Calculated properties

According to r2SCAN ΔSCF, a Ga atom (with a share of the trapped electrons; neighbours O at 1.96, 2.05 and 2.11 Å; nearest metal Zn at 2.54 Å; 3.35 Å from the defect) at an O vacancy (charge 0; the missing O was bonded to 2 Ga and 1 Zn; nearest metals Ga at 1.1 Å, Zn at 2.1 Å, Ga at 2.8 Å, Ga at 3.0 Å and Ga at 3.2 Å) in a-InGaZnO$_{4}$ (remark: not checked against measurements; a learned potential made the glass) has a core-level Ga 2p binding-energy shift (relative to its element's mean in the defect-free film) of -0.31 eV.